Calculated properties

r2SCAN+rVV10//rev-vdW-DF2 predicts that the reaction HCOOH* → HCOO* + H* on Mo(321) precovered with 9.0 CO per nm² (1.11 nm² cell) (remark: the same calculation in rev-vdW-DF2 missed its lab check on clean surfaces' barriers; the layer has a lower arrangement that the search missed; the search may have missed a lower arrangement of the layer; any barrier to entering the layer is left out) has an apparent activation energy relative to the gas-phase reactant of -0.58 eV.